1. YPS4 (#142), chromium substituting for yttrium (CrY), 8a site at x = 0, y = 0.25, z = 0.38, growth conditions giving the lowest defect formation energy: r2SCAN with HSE06 band edges (remark: further charges may be stable) formation energy at the VBM for charge state -2 6.38 eV, formation energy at the VBM for charge state -3 9.51 eV
2. SrMnO(BO3) (#62), (100)-oriented surface, outermost layer O, subsurface B, from the bulk band edges: r2SCAN+U conduction band minimum below the vacuum level 3.62 eV